Calculated properties

| Crystal | Space group | Functional | Bulk modulus [GPa] |
|---|---|---|---|
| W3Nb | Immm | MACE-MPA-0 (machine-learned potential) | 329 |
| Al3CoTi2 | P63/mmc | DFT-PBEsol | 139 |
| RuCaO3 | R-3c | DFT-PBEsol | 166 |
| Cs2Rb2TeSe | Imma | SevenNet-0 (machine-learned potential) | 11 |
| Sc2AlInN4 | Pm | DFT-PBEsol | 151 |
| RhNbAs | Pnma | PET-MAD-S 1.6 (machine-learned potential) | 204 |
| NbB4 | C2/m | DFT-HSE06 | 260 |
| Ga2AlFe9 | P-3m1 | DFT-PBEsol | 186 |
| Ni3GeSi2 | P21/m | SevenNet-0 (machine-learned potential) | 168 |
| Pd5V | Cmmm | MEAM (force field) | 213 |
| Bi3Pt2Mg8 | Cmmm | PET-OMat-S (machine-learned potential) | 46 |
| Ba2Cu2HfS5 | C2/m | PET-MAD-S 1.6 (machine-learned potential) | 58 |
| Bi2AgCu3O6 | P21/c | SevenNet-0 (machine-learned potential) | 104 |
| Nb2Ir2GaSb | I-42d | PBE0 | 201 |
| Ag2AuMg3 | P4/mmm | PET-OMAD-S (machine-learned potential) | 72 |
| ZrSc5N6 | C2/m | DFT-r2SCAN | 222 |